Calculated properties

| compound | space group | functional | result | lab value |
|---|---|---|---|---|
| mercury selenogallate (HgGa2Se4) | C2/m | a calculation of effective masses (r2SCAN on HSE06+D3's structure, without spin-orbit coupling) | ⟨mh*⟩ 0.49 m_e; electron DOS mass 0.13 m_e; effective electron mass mn* in the direction of lowest mass 0.10 m_e; electron effective mass in the heaviest direction 0.26 m_e; splitting between the lowest and next conduction bands at the conduction band minimum 0.13 eV; m*_DOS,h 1.91 m_e | - |
| KSnSb | R-3m | r2SCAN+rVV10, averaged at 300 K | ⟨mh*⟩ 0.35 m_e | - |
| AlAsO4 | I41md | PBE, averaged at 300 K | ⟨mh*⟩ 1.47 m_e | - |
| BiSbO2I2 | Pmma | r2SCAN+D4, averaged at 300 K | ⟨mh*⟩ 0.95 m_e | - |
| TlSbS2 | R-3m | r2SCAN+rVV10, averaged at 300 K | ⟨mh*⟩ 0.21 m_e | - |
| post-perovskite CaPtO3 | - | a calculation of effective masses (r2SCAN on HSE06's structure, without spin-orbit coupling) | ⟨mh*⟩ 2.48 m_e; electron DOS mass 3.86 m_e; effective electron mass mn* in the direction of lowest mass 0.77 m_e; electron effective mass in the heaviest direction 6.42 m_e; splitting between the lowest and next conduction bands at the conduction band minimum 0.05 eV; m*_DOS,h 7.54 m_e | - |
| MgMn2As2 | P-3m1 | r2SCAN, averaged at 300 K | ⟨mh*⟩ 0.68 m_e | - |
| CaCuICl2 | P-3m1 | r2SCAN+rVV10, averaged at 300 K | ⟨mh*⟩ 2.44 m_e | - |
| HgGe(BO3)2 | R-3 | r2SCAN, averaged at 300 K | ⟨mh*⟩ 2.15 m_e | - |
| RbCrO2 | R-3m | r2SCAN+U+rVV10, averaged at 300 K | ⟨mh*⟩ 4.16 m_e | - |
| CdSn9Sb2O24 | P2 | r2SCAN, averaged at 300 K | ⟨mh*⟩ 4.39 m_e | - |
| Pb4OSe3 | P4/nmm | r2SCAN+rVV10, averaged at 300 K | ⟨mh*⟩ 0.19 m_e | - |
| ordered GeAs0.75P1.25 | Cm | r2SCAN, averaged at 300 K | ⟨mh*⟩ 0.86 m_e | - |
| aluminium monosulfide (AlS) | P63/mmc | r2SCAN+rVV10, averaged at 300 K | ⟨mh*⟩ 0.76 m_e | - |
| sodium iron arsenide (NaFeAs) | P4/nmm | r2SCAN, averaged at 300 K | ⟨mh*⟩ 0.90 m_e | - |
| MgTiN2 | Pmmn | a calculation of effective masses (r2SCAN on HSE06's structure, without spin-orbit coupling) | ⟨mh*⟩ 0.59 m_e; electron DOS mass 1.40 m_e; effective electron mass mn* in the direction of lowest mass 0.27 m_e; splitting between the lowest and next conduction bands at the conduction band minimum 0.36 eV; hole density-of-states effective mass (r2SCAN) 1.21 m_e; smallest principal effective mass of holes 0.36 m_e | - |
| CdMn2Br6 | P-31m | r2SCAN+U+rVV10, averaged at 300 K | ⟨mh*⟩ 3.55 m_e | - |
| Sn4Se3I2 | P-3m1 | r2SCAN+rVV10, averaged at 300 K | ⟨mh*⟩ 0.12 m_e | - |
| LiMnAs | P4/nmm | r2SCAN, averaged at 300 K | ⟨mh*⟩ 0.96 m_e | - |
| BiI2Br | Immm | r2SCAN+D4, averaged at 300 K | ⟨mh*⟩ 1.24 m_e | - |
| B2SeS | P63mc | r2SCAN, averaged at 300 K | ⟨mh*⟩ 0.73 m_e | - |
| Cd2SnO4 | Pbam | a calculation of effective masses (r2SCAN on HSE06's structure, without spin-orbit coupling) | ⟨mh*⟩ 2.98 m_e; electron DOS mass 0.18 m_e; effective electron mass mn* in the direction of lowest mass 0.18 m_e; electron effective mass in the heaviest direction 0.20 m_e; splitting between the lowest and next conduction bands at the conduction band minimum 3.23 eV; m*_DOS,h 8.15 m_e | Cd2SnO4 (phase not stated): electron mass = 0.22 m_e (film, 2.8e+20 carriers per cm³, degenerate n-type, varies with carrier density) |
| ZnInPS | Pmn21 | a calculation of effective masses (r2SCAN on HSE06's structure, without spin-orbit coupling) | ⟨mh*⟩ 0.34 m_e; electron DOS mass 0.13 m_e; effective electron mass mn* in the direction of lowest mass 0.14 m_e; electron effective mass in the heaviest direction 0.14 m_e; splitting between the lowest and next conduction bands at the conduction band minimum 0.85 eV; m*_DOS,h 0.83 m_e | - |
| SiS2 | P42/nmc | r2SCAN+rVV10, averaged at 300 K | ⟨mh*⟩ 0.97 m_e | - |
| Ag2ZnTeI2 | P3m1 | r2SCAN+rVV10, averaged at 300 K | ⟨mh*⟩ 1.17 m_e | - |
| chalcopyrite zinc silicon diphosphide | - | a calculation of effective masses (r2SCAN on HSE06+D3's structure, without spin-orbit coupling) | ⟨mh*⟩ 0.46 m_e; electron DOS mass 0.45 m_e; effective electron mass mn* in the direction of lowest mass 0.27 m_e; electron effective mass in the heaviest direction 1.06 m_e; splitting between the lowest and next conduction bands at the conduction band minimum 0.64 eV; m*_DOS,h 0.48 m_e | hole mass = 0.4 m_e, electron mass = 0.4 m_e (single crystal) |
| vacancy-ordered double perovskite caesium hafnium chloride | - | r2SCAN+rVV10, averaged at 300 K | ⟨mh*⟩ 2.45 m_e | - |
| calcium monophosphide (CaP) | P-62m | r2SCAN, averaged at 300 K | ⟨mh*⟩ 0.54 m_e | - |
| LaMg2I7 | C2/m | r2SCAN+rVV10, averaged at 300 K | ⟨mh*⟩ 1.68 m_e | - |
| Ag2Cd5In4Se12 | P21 | r2SCAN+rVV10, averaged at 300 K | ⟨mh*⟩ 1.31 m_e | - |
| PtSbP | P213 | a calculation of effective masses (r2SCAN on HSE06+D3's structure, without spin-orbit coupling) | ⟨mh*⟩ 0.22 m_e; electron DOS mass 3.70 m_e; lowest eigenvalue of the electron effective-mass tensor at the r2SCAN level 1.27 m_e; electron effective mass in the heaviest direction 1.27 m_e; splitting between the lowest and next conduction bands at the conduction band minimum 0.03 eV; m*_DOS,h 1.24 m_e | - |
| CuGe2N3 | Cmc21 | a calculation of effective masses (r2SCAN on HSE06's structure, without spin-orbit coupling) | ⟨mh*⟩ 6.33 m_e; electron DOS mass 0.20 m_e; effective electron mass mn* in the direction of lowest mass 0.15 m_e; electron effective mass in the heaviest direction 0.26 m_e; splitting between the lowest and next conduction bands at the conduction band minimum 2.42 eV; m*_DOS,h 10.53 m_e | - |